First-principles data

formula & symmetry & system & theory & remark & result \\
\hline
CdAlPS & No. 160 & - & LDA & - & mean electron mass 0.17 m_e \\
Sr2AgAuBi2 & No. 115 & - & r2SCAN & - & density of states within about 0.2 eV of the Fermi level 0.056 states/eV per atom \\
IrRhPt4Al8 & No. 10 & - & r2SCAN & - & energy of formation -1.1 eV/atom \\
CdZn4Se4Te & R3m & +1% biaxial strain in the (0001) plane & HSE06 & - & lattice constant a 4.175 Å; lattice constant c 51.00 Å; density 5.288 g/cm³; mean distance to the nearest neighbour 2.514 Å; shortest distance from Se to its first shell of neighbours 2.468 Å; longest distance from Se to its first shell of neighbours 2.636 Å \\
RaCaScSbO6 & No. 216 & - & r2SCAN & doubtful & hole mass (harmonic mean over directions) 1.269 m_e \\
RbCoGaF6 & No. 149 & - & PBEsol & - & largest spin moment on one atom 2.614 μB \\
Ta2IrAl3 & No. 194 & under an applied pressure of 8 GPa & PET-MAD-S 1.6 (machine-learned potential) & - & volume 15 Å³/atom \\
NaLiCrO4 & No. 82 & - & HSE06 & - & energy of formation -1.8 eV/atom \\
NbMo3Se6Te2 & No. 156 & under an applied pressure of 2 GPa & r2SCAN+D3(BJ) & - & density of states within about 0.4 eV of the Fermi level 0.269 states/eV per atom \\
Ba2LaRuO6 & No. 148 & - & WC & - & net moment 0.3 μB/atom \\
Pt2NiAgCo8 & No. 10 & - & EAM (force field) & - & bulk modulus 181 GPa \\
Ta16Cu2Au2AlGa3 & I422 & at 1.5 GPa & PET-MAD-S 1.6 (machine-learned potential) & - & volume 17 Å³/atom \\